{"formula": "wurtzite GaN with Mg on 4.17% of the cation sites and Zr on 4.17% of the cation sites", "case": "stress-free, one quasi-random Ga44Mg2Zr2N48 cell, lowest unconstrained path found for polarization reversal in 48 formula units", "xc": "DFT-r2SCAN", "remark": "not checked against measurements", "energy barrier to polarisation reversal, ΔEb [meV per formula unit]": 107.9}
{"formula": "a vacancy of Mo beside an adatom of H in free-standing monolayer 2H-MoSe2", "xc": "DFT-HSE06", "remark": "such values missed their lab check", "transition level ε(-/2-) measured from the VBM [eV]": 2.03, "transition level ε(-/2-) measured down from the CBM [eV]": -0.05, "defect level ε(-1/-2) with respect to the vacuum level [eV]": -3.70}
{"formula": "otherwise clean silicon (001)-(2×1) surface whose top atomic layer is germanium", "case": "reaction SnH2* → Sn* + H2(g) (elimination from an adsorbed fragment; the group's H leaves with one of its own H atoms) bridging the two atoms of one dimer (Ge and Ge), surface cell area 2.36 nm²", "xc": "r2SCAN+rVV10", "remark": "the surface rearranged as it relaxed", "transition-state interatomic distance of the H–H bond made in the reaction [Å]": 1.12, "R(Sn-H) in the transition-state geometry, shorter of the two bonds broken [Å]": 1.90, "R(Sn-H) in the transition-state geometry, longer of the two bonds broken [Å]": 2.03, "νi(TS), lower bound [cm^-1]": 1102}
{"formula": "one Ru atom on free-standing monolayer GaSe with one Se vacancy in the upper face", "xc": "r2SCAN+rVV10", "remark": "this method missed its lab check", "E_ads at the most favorable site, referenced to the isolated atom, positive for binding [eV]": 7.06, "energy at the most stable site relative to bulk Ru [eV]": -0.39, "ΔE at the most stable site, relative to an adatom on the defect-free sheet [eV]": -5.66}
{"formula": "hexagonal CdS", "case": "O interstitial defect (O_{i})", "xc": "r2SCAN+rVV10 with HSE06 band edges", "remark": "a lower state may be missing; a charge may not be stable", "lowest stable charge state [e]": -2}
{"formula": "2H-WS2 (P63/mmc) with Cl on 2.08% of the S sites (7.7×10²⁰ cm⁻³)", "case": "bulk layered crystal, periodic array of neutral dopants, at the undoped r2SCAN+rVV10 lattice, no spin-orbit coupling", "xc": "r2SCAN on r2SCAN+rVV10 geometries", "remark": "the same calculation in HSE06 missed its lab check", "optical mass m_opt of the unperturbed host bands filled to the same electron concentration [m0]": 0.622, "bare plasma energy for the same number of electrons in the rigid bands of the undoped host [eV]": 1.30}
{"formula": "amorphous Al2O3 with 7.2 OH/nm²", "case": "reaction O-H* + SiH3(nBu) → O-SiH2(nBu)* + H2 (SiH3(nBu) = butylsilane), cell footprint 1.11 nm², gas pressure set to 10 Pa", "xc": "transition-state theory on optB88-vdW//r2SCAN+rVV10", "remark": "r2SCAN+rVV10 missed its lab check on sticking probabilities; a higher saddle may lie on the way; one patch of a glass that a learned potential made; the slab has a lower form", "log10(k_rev/s⁻¹) at 250 °C": -3.8, "base-10 logarithm of the reactive sticking coefficient, 250 °C": -7.6}
{"formula": "near-interfacial V_O defect with one S atom added, a-SiO2 on a-InGaZnO4", "case": "depth in a-InGaZnO4 = 0.8 Å, relative to interface 1", "xc": "HISS", "remark": "one site in one model; a metastable level in HSE06; the same calculation in HSE06 missed its lab check", "Fermi level above the amorphous InGaZnO4 VBM at which charge states +3 and +2 have equal formation energy [eV]": 2.09, "Fermi level above the amorphous InGaZnO4 VBM at which charge states +1 and 0 have equal formation energy [eV]": 1.82}
{"formula": "aqueous cleavage of the Si-O bond of Si(CH3)(OH)2-OSiH3 (a cluster model of a low-k organosilicate) by water (helped by NH4⁺)", "case": "1 M etchant, 3 more waters treated explicitly, associative channel", "xc": "ωB97M-V/C-PCM//B3LYP-D4", "remark": "this method missed its lab check; the change with temperature is unreliable", "log10(k_Eyring/s⁻¹) per bond at 80 °C with 1 mol/L etchant": -7.1}
{"formula": "ZnO", "case": "O vacancy (V_{O}), charge +1, spin 1/2, about C3v symmetry, nucleus: Zn with 4 O at 1.96 to 2.01 Å, 5.26 Å from the atom with the most spin, mean of 3 alike", "xc": "DFT-HSE06", "remark": "this charge is never the stable one; the isotropic part lacks core polarization", "zinc-67 hyperfine interaction along the principal axis of weakest coupling [MHz]": 1.95, "principal component of A(⁶⁷Zn) with the second-largest absolute value [MHz]": 1.98, "⁶⁷Zn principal hyperfine coupling constant (largest in magnitude) [MHz]": 2.69}
{"formula": "fluorinated monoclinic HfO2(001), with 7.6 bridging F per nm²", "case": "recoil ejection of O from the surface, 1.06 nm² slab at 0 K, O launched along the outward normal from 0.21 Å below the top atom, 2 bonds to substrate Hf", "xc": "DFT-r2SCAN", "remark": "not checked against measurements", "unrelaxed removal energy of neutral O (all atoms fixed) [eV]": 9.79}
{"formula": "SiH3(NiPr2) adsorbate on a bare β-Ga2O3(010) slab", "case": "coverage 0.73 per nm², reacted: split into SiC6H16N (on Ga and O) and H (on Ga), 1 Si-H bond opened", "xc": "RPBE-D3//r2SCAN+rVV10", "remark": "not checked against measurements; the surface is metastable, as it has a lower form; other products may be lower", "reactive adsorption energy relative to the gas-phase molecule (negative = exothermic) [eV]": -2.97}
{"formula": "reaction Ni(acac)2(g) + 3 H2(g) + 2 SiH4(g) → NiSi2(s) + 5 C2H4(g) + 4 H2O(g)", "case": "acac: acetylacetonate", "xc": "ωB97M(2) with measured sublimation enthalpies and rev-vdW-DF2's formation energy of the solid", "remark": "the same calculation in ωB97M-V missed its lab check", "reaction enthalpy ΔH at T = 298 K [eV]": -0.50}
{"formula": "elementary step Ta(NH3)I4(ad) → TaI4(ad) + NH3(ad) on ε-TaN(10-11) terminated by N atoms", "xc": "r2SCAN+rVV10//rev-vdW-DF2", "remark": "this method puts whole depositions too far uphill", "ΔEr (each adsorbed species calculated separately) [eV]": -0.57}
{"formula": "amorphous InGaZnO4", "case": "O atom (bonded to 3 In and 1 Ga; 2.67 Å from the defect) at an O vacancy (charge +2; the missing O was bonded to 3 In and 1 Ga; nearest metals Ga at 2.1 Å, In at 2.3 Å, In at 2.4 Å, In at 2.5 Å and Zn at 3.1 Å)", "xc": "DFT-r2SCAN", "remark": "such values missed their lab check; a learned potential made the glass; includes a lasting rearrangement of the glass", "¹⁷O NMR quadrupolar coupling parameter C_Q [MHz]": 2.52, "EFG tensor asymmetry": 0.89}
{"formula": "methylated silica glass (SiCOH) with equal numbers of methyl groups and Si atoms (simulation cell Si22C22O33H66)", "case": "one CO2 molecule, in the limiting constriction of one cell, whose centre lies 0.97 Å from the nearest atom of the undistorted network, shortest contact 2.51 Å for O···H", "xc": "PBE0-D3(BJ) on r2SCAN+rVV10 geometries", "remark": "not checked against measurements; the glass is a bond-switching model; a lower path may be missing", "energy barrier for permeation from the gas phase to the highest saddle point on the most favourable path through the glass [eV]": 0.08, "energy barrier for diffusion along the easiest path through the glass (highest point minus lowest-energy site) [eV]": 0.41}
{"formula": "gaseous SiClBr2", "case": "name: dibromochlorosilyl radical", "xc": "ωB97X-D3(BJ)", "stockholder (Hirshfeld) charge on Si [e]": 0.25, "stockholder (Hirshfeld) charge on Cl [e]": -0.10, "per-atom Br Hirshfeld charge [e]": -0.07, "unpaired spin population on silicon from Hirshfeld analysis": 0.63, "unpaired spin population on chlorine from Hirshfeld analysis": 0.11, "Hirshfeld Nα − Nβ for each Br atom": 0.13}
{"formula": "loss of one I atom from adsorbed SiFI to the surface, forming SiF* and I*, on Si-terminated Mo3Si(110)", "xc": "harmonic transition-state theory on rev-vdW-DF2", "remark": "this method missed its lab check on barriers", "log10(k1/s⁻¹), forward step, T = 200 °C": 10.9, "log10(k1/s⁻¹), forward step, T = 300 °C": 11.2, "log10(k1/s⁻¹), forward step, T = 400 °C": 11.4, "log10 of the reverse rate constant in s⁻¹ at 300 °C, per site at unit coverages": 10.5}
{"formula": "amorphous Si3N4 with surface densities of 4.3 NH2 and 4.3 NH per nm²", "case": "RuO4 adsorbed on a full inhibitor layer of benzotriazole (bound by benzotriazole + NH2* → C6H4N3* + NH3; 3.4 per nm²), less one molecule per cell,, cell footprint 1.16 nm², gas pressure set to 10 Pa", "xc": "transition-state theory on optB88-vdW//r2SCAN+rVV10", "remark": "not checked against measurements; one patch of a glass that a learned potential made; the slab has a lower form; with estimated vibrations", "log10 of the equilibrium fractional coverage by the intact molecule at 250 °C, ignoring reactions": -4.4}
{"formula": "dissociation of MoOBr2* into MoOBr* and Br* on Si-terminated hexagonal MoSi2(10-11)", "xc": "rev-vdW-DF2", "remark": "this method missed its lab check", "barrier height from the adsorbed reactant to the transition state [eV]": 0.67}
{"formula": "interfacial Sn in the Cu(111)/Al2O3(0001) coincidence interface (alpha polymorph of Al2O3, Al-terminated)", "case": "one impurity atom per 0.72 nm², near-coincidence match of 13:4 surface cells, in-plane rotation 13.9°, misfit accommodated by straining Al2O3 -4.2% and -4.2%", "xc": "DFT-r2SCAN", "remark": "not checked against measurements; an idealized interface, with no sites tried inside the Al2O3; the cell's two interfaces act on each other across the thin layer; the fracture surfaces are metastable", "ΔE_seg (free surface) for a solute moving from a bulk Cu substitutional site onto the Cu fracture surface, negative if bound [eV]": -1.83}
{"formula": "gaseous SiMe2⁻", "case": "doublet, anion of: dimethylsilicon", "xc": "ωB97X-D3(BJ)", "stockholder (Hirshfeld) charge on Si [e]": -0.40, "Hirshfeld charge q(CH3) of each methyl ligand [e]": -0.30, "unpaired spin population on silicon from Hirshfeld analysis": 0.81, "spin population (Hirshfeld) of each Me ligand": 0.09}
{"formula": "reaction Co(CH3C(O)CHC(CH2)O)(acac)2* → Co(acac)2* + CH3C(O)CHC(CH2)O* on Si-terminated CoSi2(111)", "case": "acac: acetylacetonate", "xc": "r2SCAN+rVV10//rev-vdW-DF2", "remark": "the same calculation in rev-vdW-DF2 missed its lab check; no saddle, as the path falls straight to the products; the top lies below the separated reactants or products", "energy barrier of the proposed pathway from the adsorbed reactant [eV]": -0.43}
{"formula": "monoclinic P21/c ZrO2 doped with 3.12% C on the cation sites", "case": "fully relaxed, single Zr31CO64 SQS", "xc": "r2SCAN+rVV10", "volumetric mass density [g cm⁻³]": 5.700, "effective infrared-active mode frequency [cm^-1]": 355}